DFT results

At the r2SCAN meta-GGA level, Ca$_2$YB$_2$N$_4$Cl (P$\bar{3}$m1) shows a formation energy of -1.68 eV/atom.
According to r2SCAN meta-GGA, an interstitial H atom (H$_{\mathrm{i}}$) in Mg$_6$Zr$_{21}$C$_{26}$ (Fm$\bar{3}$m) has a binding energy of one added H atom of 0.44 eV, a volume that one added H atom takes up of 2.6 Å³ and a change of the cell's net moment with one H atom added of 0.00 μB.
At the HSE06 hybrid DFT level, TlY$_3$O$_6$ (Ia$\bar{3}$) shows a volume of 14.8 Å³/atom.
According to r2SCAN meta-GGA, Mn2AlB (P-6m2) has a volume of 11.8 Å³/atom.